First-principles data

Crystal, Space group, System, Functional, Remark, Distance between the Ti-Ti neighbours that the load stretches most (at 6% biaxial strain) [Å], Distance between the Ti-Ti neighbours that the load stretches most (at 8% biaxial strain) [Å], Distance between the Ti-Ti neighbours that the load stretches most (at 10% biaxial strain) [Å], Distance between the Ti-Ti neighbours that the load stretches most (at 12% biaxial strain) [Å], Distance between the Ti-Ti neighbours that the load stretches most (at 14% biaxial strain) [Å], Distance between the Ti-Ti neighbours that the load stretches most (at 16% biaxial strain) [Å]
TiAl, P4/mmm, "L10 structure, in biaxial tension in (110), equal strains in the plane, free along its normal", r²SCAN, past the first instability in r2SCAN, 2.980, 3.036, 3.092, 3.148, 3.204, 3.261